DFT results

Task: estimate the r2SCANh result for Mg2Zn2Si3As6S (No. 1).
Answer: high-frequency dielectric constant ε∞ 8.23, lowest optical phonon frequency at Γ 86 cm-1 and maximum phonon frequency ω_max at Γ (with NAC) 422 cm-1

Q: What does r2SCAN meta-GGA give for Zn8Si18O41(BO3)2 (No. 1)?
A: The high-frequency dielectric constant ε∞ is 2.47, the lowest optical phonon frequency at Γ is 28 cm-1 and the maximum phonon frequency ω_max at Γ (with NAC) is 1446 cm-1.

Q: What does r2SCAN meta-GGA give for pyrochlore lanthanum dititanate (No. 227)?
A: The high-frequency dielectric constant ε∞ is 5.59, the lowest optical phonon frequency at Γ is -100 cm-1 and the maximum phonon frequency ω_max at Γ (with NAC) is 716 cm-1.

Q: What does HSE06, on the structure from r2SCAN+U give for iron aluminate (No. 141)?
A: The high-frequency dielectric constant ε∞ is 3.34.